NiNb7S16 (space group P21/m)
functional: r2SCAN+rVV10
net magnetic moment μ: 0.00 μB/atom